According to PBEsol on rescaled r²SCAN geometries, the Cu_Mo + C_i defect complex in cubic molybdenum in Im-3m, no. 229 (108 atoms in the defect-free supercell) (remark: not checked against measurements; the interaction reaches far, so further shells and periodic images may matter) has a binding energy Eb in the most energetically favorable arrangement identified (positive values indicate attraction) of 0.807 eV.

According to RPBE on rescaled r²SCAN geometries, Ti on one Ru site paired with F displaced from the center of a second, vacant Ru site in hexagonal ruthenium in P6_3/mmc, no. 194 (supercell of 96 sites, pair distance 3.11 Å, ideal sites 2.65 Å apart, no shared host neighbours, F with 3 neighbouring Ru) (remark: the same calculation in r2SCAN missed its lab check on indium's pairs in Cu and Ag; may include binding to the vacancy beside F; the interaction reaches far, so further shells and periodic images may matter) has a pair binding energy (positive when binding is favorable) of 0.082 eV.